r2SCAN+U gives MnSeO$_{4}$ (space group Cmcm, orthorhombic) a Néel point of 26 K, a magnetic ordering temperature in the mean-field approximation of 35 K, a Curie-Weiss temperature θ$_{CW}$ of -52 K, a magnon band width of 5.1 meV, a spin-wave velocity along the fastest direction of 2.6 km s⁻¹ and a lowest magnon velocity of 0.53 km s⁻¹. In experiments on it, the Néel temperature is 20.5 K (α, NiSO4 type).

DFT-r2SCAN predicts that WTiC$_{2}$ (space group R$\bar{3}$m, rhombohedral) has a Ti 3d partial density of states at the Fermi level per eV per Ti atom of 0.34, a W 5d partial density of states at the Fermi level per eV per W atom of 0.50 and a C 2p partial density of states at the Fermi level per eV per C atom of 0.13.

DFT-HSE06 gives kaliochalcite (Cu$_{2}$KH$_{3}$S$_{2}$O$_{10}$) a calculated direct band gap of 4.20 eV.

r2SCAN+rVV10 gives BiPb$_{2}$LiSe$_{4}$ (space group P2/m, monoclinic) a ΔE$_{hull}$ of 29 meV/atom, a cohesive energy of 3.37 eV atom⁻¹, a mass density of 7.43 g/cm^3 and a formation energy with SOC of -0.639 eV atom⁻¹.

DFT-r2SCAN gives Y2Ni3Rh (space group R-3m) a shortest Ni–Ni bond length of 2.51 angstrom, a nearest-neighbour Ni–Rh distance of 2.60 angstrom and a nearest-neighbour Y–Rh distance of 2.96 angstrom.

DFT-r2SCAN gives HfCuNaTe$_{2}$S (space group Cmcm, orthorhombic) a density of states at the Fermi energy including spin-orbit interaction of 0.009 per eV per atom.

r2SCAN+U predicts that Fe$_{2}$Sr$_{3}$GeO$_{9}$ (space group P$\bar{3}$m1, trigonal) has a Sr 4d partial density of states at the Fermi level per eV per Sr atom of 0.010, a Fe 3d partial density of states at the Fermi level per eV per Fe atom of 0.076, a Ge 4s partial density of states at the Fermi level per eV per Ge atom of 0.004, a Ge 4p partial density of states at the Fermi level per eV per Ge atom of 0.008 and an O 2p partial density of states at the Fermi level per eV per O atom of 0.27.

DFT-r2SCAN predicts that InMgYS$_{4}$ (space group Imma, orthorhombic) has a principal component of the electric field gradient at the indium site of -3.93 ×10²¹ V/m², a η$_{Q}$(In) of 0.75, a modulus of the indium nuclear quadrupole coupling e²Qq/h of 73.4 MHz and a highest NQR transition frequency for In of 11.7 MHz.

DFT-r2SCAN predicts that BaCaPdAg (space group R3m) has a Ba 5d partial density of states at the Fermi level per eV per Ba atom of 0.68, a Ca 3d partial density of states at the Fermi level per eV per Ca atom of 0.33, a Pd 4d partial density of states at the Fermi level per eV per Pd atom of 0.072 and an Ag 4d partial density of states at the Fermi level per eV per Ag atom of 0.017.

DFT-r2SCAN gives CuHg2TeO6 (space group C2/m) a cell volume per atom of 12.5 Å³ per atom.

DFT-r2SCAN predicts that RhMn$_{3}$ (space group I4/mmm, tetragonal) has a worst-axis ρ$_{0λ}$ of 29.8 ×10⁻¹⁶ Ω m² and a charge-current spin polarization P$_{j}$ of -18 %.

r2SCAN with spin–orbit coupling predicts that Y12Fe6Bi (space group Im-3) has a μ₀M_spin of 0.21 T.

r2SCAN+rVV10 gives ThCaRb$_{2}$Se$_{4}$ (space group P2/m, monoclinic) a ΔE$_{hull}$ of 3 meV/atom, a cohesive energy of 4.58 eV atom⁻¹, a mass density of 4.92 g/cm^3 and a formation energy with SOC of -1.952 eV atom⁻¹.

r2SCAN+rVV10 gives ZnTe (space group P$\bar{3}$m1, trigonal) an electron density-of-states effective mass of 0.39 m0, a conduction band effective density of states N$_{c}$ at room temperature of 6.1e+18 per cm³, an energy separation to the next conduction band of 1.13 eV, a hole effective mass m$_{h}$* of 0.79 m0, a valence band DOS mass of 1.4 m0 and an effective valence band density of states (300 K) of 4e+19 per cm³. As measured, ZnTe (zincblende, F-43m) has a hole mass of 0.6 m_e.

DFT-r2SCAN gives Ni$_{4}$Co$_{3}$Zr$_{2}$ (space group Fmmm, orthorhombic) a Bader partial charge averaged over Zr sites of 1.62 e, a Bader partial charge averaged over Co sites of -0.34 e and a Bader partial charge averaged over Ni sites of -0.56 e.

r2SCAN+rVV10 predicts that IrRbCs$_{2}$Br$_{6}$ (space group Fm$\bar{3}$m, cubic) has a ΔE(VB1–VB2) of 0.00 eV.

r2SCAN+rVV10 predicts that Mo$_{2}$TaSe$_{4}$S$_{2}$ (space group R3m, rhombohedral) (remark: metallic, and in good metals electrons carry most of the heat) has a ratio of bulk to shear moduli (K/G) of 1.57, a speed of longitudinal sound waves of 3.77 km s⁻¹, a transverse speed of sound of 2.21 km s⁻¹, a Debye velocity of 2.45 km s⁻¹, a Debye temperature of 268 K and a κ$_{min}$ of 0.61 W/m·K.

DFT-r2SCAN gives SrLaCuGe3 (space group Fmmm) a shear elastic modulus of 49.4 GPa, a Young's modulus (Y) of 120 GPa, a Poisson ratio (ν) of 0.21, a mass density of 6.08 g/cm^3, a B of 68.8 GPa and a universal elastic anisotropy index of 0.10.

DFT-r2SCAN gives AgNb$_{3}$ (space group Cmmm, orthorhombic) a worst-axis ρ$_{0λ}$ of 18.6 ×10⁻¹⁶ Ω m².

r2SCAN shifted to the HSE06 gap gives Mg$_{2}$CuLaS$_{4}$ (space group Cmcm, orthorhombic) a refractive index extrapolated to infinite wavelength of 2.50, an ion-clamped dielectric constant of 6.26, a real refractive index (589 nm) of 2.67, a Δn (long-wavelength limit) of 0.121, a 589 nm birefringence of 0.167 and a direct-transition absorption onset at α = 1 × 10⁴ cm⁻¹ of 2.63 eV.

DFT-r2SCAN gives TaCuSe$_{3}$ (space group Pnma, orthorhombic) an elastic constant C$_{44}$ of 19.6 GPa, an elastic constant C$_{55}$ of 31.8 GPa and an elastic constant C$_{66}$ of 22.4 GPa.

DFT-r2SCAN predicts that Mg$_{2}$ScO$_{6}$P (space group C2/c, monoclinic) has a cell volume per atom of 11.4 Å³ per atom.

DFT-r2SCAN gives SrCu2Sb2 (space group P4/nmm) a nearest-neighbour Cu–Sb distance of 2.57 angstrom and a nearest-neighbour Sr–Sb distance of 3.42 angstrom.

DFT-r2SCAN predicts that HfNiRhZn (space group I-4m2) has a worst-axis ρ$_{0λ}$ of 42.4 ×10⁻¹⁶ Ω m².